DFT results

[DFT-PBEsol] AlInN8Sc6 [R3m] (remark: doubtful: the gap is so narrow that the bands may be inverted): mh* (harmonic average over directions) = 0.628 m0
[DFT-PBEsol] AsCs3Ga3H3Sb2 [R3] (remark: doubtful): mh* (harmonic average over directions) = 0.119 m0
[r2SCAN+D4] Mg2Cd2Zn2SO5 [C2]: mh* (harmonic average over directions) = 0.665 m0
[DFT-PBEsol] BeMg3Se2Te2 [Pmm2] (remark: doubtful): mh* (harmonic average over directions) = 0.426 m0
[DFT (r2SCAN)] AgZnNO4 [I-4]: mh* (harmonic average over directions) = 3.145 m0
[DFT-PBEsol] SrCaMgAs2 [Cmc21]: mh* (harmonic average over directions) = 0.283 m0, GH = 28.91 GPa, isotropic Young's modulus in the Voigt–Reuss–Hill (VRH) scheme = 70.89 GPa, Γ-point frequency of the computational cell's topmost phonon branch = 298.3 1/cm, Poisson's ratio (Hill) = 0.226, longitudinal sound speed in the polycrystalline material = 4.591 km/s
[r2SCAN+rVV10] Hg2MgS3 [P3m1]: mh* (harmonic average over directions) = 0.212 m0
[DFT (LDA)] GaInSe2 [Pmn2_1]: mh* (harmonic average over directions) = 0.353 m0, GH = 25.45 GPa, isotropic Young's modulus in the Voigt–Reuss–Hill (VRH) scheme = 63.24 GPa, Poisson's ratio (Hill) = 0.242, longitudinal sound speed in the polycrystalline material = 3.457 km/s
[DFT (LDA)] AlIn2PSb2 [Cm] (remark: doubtful: the gap is so narrow that the bands may be inverted): mh* (harmonic average over directions) = 0.070 m0
[DFT-PBEsol] Be2CdTe4Zn [Pc]: mh* (harmonic average over directions) = 0.316 m0, GH = 26.82 GPa, isotropic Young's modulus in the Voigt–Reuss–Hill (VRH) scheme = 68.68 GPa, Poisson's ratio (Hill) = 0.280, longitudinal sound speed in the polycrystalline material = 3.950 km/s
[DFT (r2SCAN)] AuHfIn [F-43m]: mh* (harmonic average over directions) = 0.512 m0
[DFT-PBEsol] YScInN3 [Imm2] (remark: doubtful): mh* (harmonic average over directions) = 0.620 m0
[r2SCAN+D3(BJ)] InAl3Sb2As2 [R3m]: mh* (harmonic average over directions) = 0.185 m0
[r2SCAN-L] Rb3AuI2 [I4/mmm] (remark: doubtful): mh* (harmonic average over directions) = 2.116 m0
[DFT (r2SCAN)] CaKO4PbRb [P2/m]: mh* (harmonic average over directions) = 1.409 m0, Γ-point frequency of the computational cell's topmost phonon branch = 460.2 1/cm, mixing enthalpy with respect to P2/m K2CaPbO4 and P2/m Rb2CaPbO4 = 17.73 meV atom⁻¹
[r2SCAN+D3(BJ)-ATM] Mg2CdZnSe4 [Pmm2] (remark: doubtful): mh* (harmonic average over directions) = 0.480 m0
[DFT (r2SCAN)] Cl5Fr2Na3 [C2/m] (remark: doubtful): mh* (harmonic average over directions) = 3.837 m0
[DFT-PBEsol] Li2RaSe4Si [I-42m]: mh* (harmonic average over directions) = 0.739 m0, GH = 17.65 GPa, isotropic Young's modulus in the Voigt–Reuss–Hill (VRH) scheme = 45.68 GPa, C11 = 63.25 GPa, C12 = 31.74 GPa
[DFT-PBEsol] LaO2Rb [R-3m]: mh* (harmonic average over directions) = 1.248 m0
[DFT (LDA)] Al2GeSiTe6 [Cm]: mh* (harmonic average over directions) = 0.338 m0, GH = 17.12 GPa, isotropic Young's modulus in the Voigt–Reuss–Hill (VRH) scheme = 43.18 GPa, Γ-point frequency of the computational cell's topmost phonon branch = 402.4 1/cm, Poisson's ratio (Hill) = 0.261
[DFT-PBEsol] BrFr6ISe2 [P-6m2] (remark: doubtful): mh* (harmonic average over directions) = 4.016 m0
[DFT (LDA)] H4KNaRb2 [Cmmm] (remark: doubtful): mh* (harmonic average over directions) = 0.797 m0
[DFT (r2SCAN)] H2K2SSe [Pm]: mh* (harmonic average over directions) = 1.000 m0
[r2SCAN+D4] BeNa2Se4Si [I-4]: mh* (harmonic average over directions) = 0.551 m0
[DFT-PBEsol] Sr2In2Si2PN5 [P1] (remark: doubtful): mh* (harmonic average over directions) = 1.827 m0
[DFT (r2SCAN)] GeP4SiZn2 [I-4]: mh* (harmonic average over directions) = 0.293 m0
[DFT (LDA)] K2BiOF5 [I4mm] (remark: doubtful): mh* (harmonic average over directions) = 3.357 m0
[PBEsol+SOC] SrCa2N2 [P-3m1]: mh* (harmonic average over directions) = 1.443 m0
[DFT (r2SCAN)] CaO6Ta2 [P4/mmm] (remark: doubtful): mh* (harmonic average over directions) = 1.493 m0
[optB88-vdW] IO4Y3 [P4/mmm]: mh* (harmonic average over directions) = 1.185 m0
[DFT-PBEsol] Cs2Sn2Br3Cl2I [Amm2]: mh* (harmonic average over directions) = 0.065 m0, Γ-point frequency of the computational cell's topmost phonon branch = 145.1 1/cm
[DFT (LDA)] KSScSe [P3m1] (remark: doubtful): mh* (harmonic average over directions) = 0.460 m0